Simulation summary

Crystal; Symmetry; Theory; Elastic constant C11 [GPa]; Elastic constant C12 [GPa]; Elastic constant C13 [GPa]; Elastic constant C33 [GPa]; Elastic constant C44 [GPa]; Elastic constant C66 [GPa]
tetragonal silver gold fluoride Ag2AuF; P4/mmm; r2SCAN; 171; 74.3; 98.3; 155; 4.0; 6.4